Computed values

With PBEsol on HSE06 geometries, we obtain for Li on Al's site next to Ti on Al's site in wurtzite AlN (P63mc) (charge +1, spin 1, about C1 symmetry, nucleus: Al with 4 N at 1.87 to 1.89 Å, 1.89 Å from the atom with the most spin) (remark: the ground state is unsure) a ²⁷Al quadrupolar coupling constant of 3.25 MHz and a local spin population from Voronoi analysis of 0.002 electrons.

Calculations on a magnesium–lanthanum defect pair (MgAl–LaAl) in alpha-Al2O3 (R-3c) (charge 0, spin 1/2, about C1 symmetry, nucleus: Al with 6 O at 1.85 to 1.97 Å, 1.86 Å from the atom with the most spin) with hybrid DFT (HSE06) yield a ²⁷Al quadrupolar coupling constant of 2.22 MHz, an asymmetry parameter η of 0.87, a local spin population from Voronoi analysis of -0.005 electrons, a s-orbital spin population in the atom's PAW sphere of -0.001 electrons, a p-orbital spin population in the atom's PAW sphere of -0.003 electrons and an integrated d spin density inside the atomic PAW sphere of -0.001 electrons.